crystal & space group & method & result \\
\hline
LaZn3Si & Fmm2, No. 42 & MACE-MPA-0 (machine-learned potential) & elastic constant C44 59.40 GPa; Poisson's ratio (Hill average) 0.247; longitudinal speed of sound in a polycrystal 4.656 km/s; transverse speed of sound in a polycrystal 2.697 km/s; elastic Debye temperature 332.7 K \\
HfTaSi & Ima2, No. 46 & r²SCAN+SOC & density of states within about 0.4 eV of the Fermi level 0.486 states/eV per atom \\